Computed values

SevenNet-0 (machine-learned potential) run on GeMoTi [R3m, No. 160] finished: E_f = -0.12 eV/atom
PET-OMat-S (machine-learned potential) run on O6Pb2TiZr [P4mm, No. 99] finished: V/N = 14.3 Å³ per atom
r2SCAN run on BInZr2 [P63/mmc, No. 194], +4.5% shear deformation between [11-20] and [1-100] finished: average nearest-neighbor distance = 2.576 Å, shortest B nearest-neighbour distance = 2.360 Å, maximum first-shell bond length around boron = 2.401 Å
HSE06 run on Bi2NbTa [Imm2, No. 44] (remark: doubtful: the step to a band edge, which was taken from another method's bands, may not hold here) finished: calculated energy gap = 0.00 eV
PBE run on CrN2Nb [P3m1, No. 156], lattice fixed to that of NbVN2 finished: near-Fermi-level density of states (DOS, window half-width ≈ 0.2 eV) = 0.570 states/eV per atom, average vF = 2.812 10⁵ m/s, spin polarisation of the electronic states near the Fermi level = 6.02 %, maximum spin magnetic moment on a single atom = 1.816 Bohr magnetons
LDA run on O9Pb3SnTi2 [Cm, No. 8], +0.5% [010] uniaxial strain (remark: doubtful: the cell may not be fully relaxed) finished: calculated energy gap = 2.24 eV
r2SCAN run on AlGaIn4N6 [Cm, No. 8] (remark: doubtful: it includes the strain energy of another functional's geometry) finished: E_f = -0.37 eV/atom
LDA run on AlIn2P2Sb [I-4m2, No. 119], -0.75% biaxial strain parallel to (001) finished: softest optical mode frequency at q = 0 (negative if unstable) = 42.90 cm-1